| Formula | System | Theory | Remark | In 1s XPS binding energy shift (initial-state approximation) referenced to the mean of all In sites in the defect-free film [eV] | In 1s BE shift (initial state only, same atom, defective minus pristine) [eV] |
|---|---|---|---|---|---|
| a-InGaO (In:Ga = 1:1) | In atom (bonded to 5 O; 3.61 Å from the defect) at an O vacancy (charge 0; the missing O was bonded to 3 Ga; nearest metals Ga at 1.5 Å, Ga at 1.6 Å, Ga at 2.4 Å, In at 3.4 Å and Ga at 3.4 Å) | r²SCAN | not checked against measurements; a learned potential made the glass; with the core hole its sign may differ | 0.05 | 0.12 |
| amorphous In-Ga oxide (In:Ga = 2:1) | In atom (bonded to 5 O; 3.65 Å from the defect) at an O vacancy holding two H (charge +2; as one H on metal and a hydroxyl; the missing O was bonded to 2 In and 1 Ga; nearest metals Ga at 1.9 Å, In at 2.2 Å, In at 2.2 Å, In at 3.4 Å and In at 3.7 Å) | r²SCAN | not checked against measurements; a learned potential made the glass; without the cell's charged background, about 0.2 eV higher per unit of positive charge; with the core hole its sign may differ | 0.12 | 0.04 |